Calculated properties

crystal & system & functional & remark & adsorption energy ΔE_ads of the unreacted species (more negative = more strongly bound) [eV] & relative energy of the separated products (separated reactants = 0) [eV] & adsorbed product complex energy with respect to the isolated reactants [eV] & desorption energy of the gas-phase product [eV] \\
\hline
Si(111) with a single hydrogen atom chemisorbed on each first-layer silicon atom & etch step (*Si)GeH2Cl + HF(g) → *SiH + GeH2ClF(g) (HF breaking the last Ge-Si back bond), periodic slab with a lateral area of 1.15 nm² & r²SCAN+rVV10 & not checked against measurements & -0.32 & -0.05 & -0.22 & 0.17 \\
(101) surface of α-cristobalite SiO₂ with a single-silanol density of 4.9 nm⁻² & etch step (*O)3Si(NH2) + HF(g) → (*O)3SiF + NH3(g) (HF replacing NH2), periodic slab with a lateral area of 1.63 nm² & HSE06-D3(BJ)//r²SCAN+rVV10 with a ωB97M-V cluster correction & not checked against measurements & -0.72 & -0.68 & -0.99 & 0.31 \\